1. As4La2Pd3Ru (space group P-4m2): r2SCAN electric field gradient V_zz at La 1.29 ×10²¹ V/m², EFG asymmetry (La) 0.12, La NQCC (absolute value) 6.44 MHz, highest La NQR frequency 1.38 MHz, electric field gradient V_zz at Ru -6.52 ×10²¹ V/m², EFG asymmetry (Ru) 0.00
2. AlScTiZr (space group P4/nmm): r2SCAN electric field gradient V_zz at Al 1.33 ×10²¹ V/m², EFG asymmetry (Al) 0.00, Al NQCC (absolute value) 4.72 MHz, highest Al NQR frequency 1.41 MHz
3. Sc2InSe4 (space group Cmcm): r2SCAN electric field gradient V_zz at Sc -0.73 ×10²¹ V/m², EFG asymmetry (Sc) 0.02, Sc NQCC (absolute value) 3.90 MHz, highest Sc NQR frequency 0.836 MHz, electric field gradient V_zz at In 12.8 ×10²¹ V/m², EFG asymmetry (In) 0.08
4. BaN10Si7 (space group Pc): r2SCAN electric field gradient V_zz at Ba -6.13 ×10²¹ V/m², EFG asymmetry (Ba) 0.18, Ba NQCC (absolute value) 35.0 MHz, highest Ba NQR frequency 17.6 MHz